Computed values

A neutral nitrogen monovacancy (V(N)) (site 3 of 3) in Sc6N5 (space group C2/m) (33-atom cell, Sc-rich) was studied in vdW-DF3-opt2 (remark: doubtful: it includes the strain energy of another functional's geometry), where its formation energy equals 0.15 eV. Within DFT (PBEsol), the (100) surface of Ba2Au5Ga (space group I4mm) (16.3 Å film) (remark: doubtful) is found to have a density of states within about 0.2 eV of the Fermi level of 0.378 states/eV per atom. Within HSE06 hybrid DFT, Ir4WV3 (space group Imm2) is found to have a density of states within about 0.4 eV of the Fermi level of 0.234 states/eV per atom and an energy of mixing from VIr and WIr in the Cmmm structure of 7.658 meV/atom. Within HSE06 hybrid DFT, FeMn3Si4 (space group R3) is found to have a density of states within about 0.4 eV of the Fermi level of 0.284 states/eV per atom, a spin polarisation near the Fermi level of -21.59 % and a largest spin moment on one atom of 2.985 μB. A neutral bismuth monovacancy (V(Bi)) (12-fold site) in Bi2Mg (space group C2/m) (36-atom cell) was studied in HISS (remark: doubtful: the cells may differ in a second way, such as a distortion that only some of them made, so their differences needn't come from the stated change), where its density of states within about 0.4 eV of the Fermi level equals 0.311 states/eV per atom. La6InPbGe (space group P-6) was studied in WC (remark: doubtful: it includes the strain energy of another functional's geometry), where its energy of mixing from La6InGe2 and La6InPb2 in the P-62m structure equals 2.433 meV/atom. Within HSE06 hybrid DFT, selenium incorporated on the antimony sublattice (Se(Sb)) (site 3 of 3) in Ga4InAs2Sb3 (space group R3m) (1 in 9) (remark: doubtful: it includes the strain energy of another functional's geometry) is found to have a substitution energy of 0.20 eV. Within HSE06 hybrid DFT, a (110) surface slab of In2Pd3Sb (about 12 Å thick (on the ordered crystal's own axes)) is found to have a density of states within about 0.2 eV of the Fermi level of 0.364 states/eV per atom. Within rev-vdW-DF2, selenium incorporated on the boron sublattice (Se(B)) in Ta3B2 (space group P4/mbm) (1 in 12) is found to have a density of states within about 0.4 eV of the Fermi level of 0.257 states/eV per atom. Within HISS, bismuth incorporated on the silicon sublattice (Bi(Si)) in wurtz-stannite Cu2MgSiSe4 (1 in 4) is found to have a calculated widest gap near the Fermi level of 1.506 eV, a net spin moment of the cell of 1 μB and a largest spin moment on one atom of 0.147 μB. A neutral Ti vacancy (site 2 of 3) in Ti5Mn4Co (space group P4/mmm) (40-atom cell, from the pure elements) was studied in r2SCAN meta-GGA (remark: doubtful), where its formation energy equals 3.31 eV. Within DFT (PBEsol), YK3Cl6 (space group R-3) is found to have a volume of 32.0 Å³ per atom. Within r2SCAN meta-GGA, a neutral antimony monovacancy (V(Sb)) in Ni4YSb2 (space group P42/mnm) (28-atom cell) is found to have a density of states within about 0.4 eV of the Fermi level of 0.787 states/eV per atom. A (110) slab of InZnPd2 (space group Fm-3m) (4.4 Å film) was studied in r2SCAN meta-GGA, where its surface energy equals 1.06 J/m². Within HSE06 hybrid DFT, a neutral Cu vacancy in Au2CuZn4 (space group R-3m) (28-atom cell, from the pure elements) (remark: doubtful: it includes the strain energy of another functional's geometry) is found to have a formation energy of 0.46 eV. Within BLYP, the (11-20) surface of BaPd2Ge (space group P63/mmc) (10.9 Å film) is found to have a work function of 2.42 eV.